| Formula | Symmetry | Case | measured | Method | Remark | Result |
|---|---|---|---|---|---|---|
| TaAu2Cu | P4/mmm | - | - | EAM (force field) | doubtful: it relaxed to a cell whose proportions differ from the given one's by over 8%; without LO-TO splitting | maximum zone-center phonon frequency (no LO-TO splitting) 168 cm⁻¹ |
| ilmenite CdSnO3 | R-3 | Ir substituting for Cd, 1 in 8 | undoped CdSnO3 (ilmenite, R-3): band gap 3.07 eV | r²SCAN | - | calculated max. energy gap near EF 1.403 eV; calculated occupied-unoccupied gap 0.000 eV |
| ZnCdBa2O2S2 | P3m1, No. 156 | (11-20) surface, film thickness 6.1 Å | - | r²SCAN | - | surface formation energy 0.55 J/m2 |
| GaCu4Pd7 | P-3m1, No. 164 | (10-10) surface, film thickness 7.3 Å | - | PET-OMAD-S (machine-learned potential) | - | surface formation energy 1.61 J/m2 |